WMoTe4, sheet; RPBE; m_e*: 0.41 m0
VW3Ge4Si4 (Imm2, #44); DFT-PBE; lattice parameter along the a axis: 4.624 angstrom; b lattice parameter: 9.250 angstrom; lattice parameter c: 8.078 angstrom; density ρ: 9.664 g cm⁻³; average distance from each atom to its closest neighbor: 2.629 angstrom; shortest bond length from W to its first coordination sphere: 2.639 angstrom
BN (P-6m2, #187); non-SCC DFTB+LJ (tight binding) (remark: doubtful: it includes the strain energy of another functional's geometry); relative total energy (P63/mmc phase taken as zero): 5.54 meV atom⁻¹
TaNbO4 (Cmmm, #65); rSCAN; N(E) within ~0.2 eV of E_F: 0.459 states/eV per atom